DFT results

formula  space group  system  theory  remark  result
tetragonal HfFeGe  I4/mmm, #139  -  OFR2  -  density of states within about 0.2 eV of the Fermi level 0.490 states/eV per atom; spin polarisation near the Fermi level 8.79 %; largest spin moment on one atom 1.795 μB
thoreaulite (Ta2SnO6)  -  chromium replacing tantalum (Cr_Ta), 1 of 8 replaced  DFT (r2SCAN)  doubtful  substitution energy 5.01 eV